With r²SCAN, we obtain for Si: the Si(001) surface with 1 B, 2 P and 2 H added, and 2 Si removed, structure c53857 an energy from the start of -0.41 eV.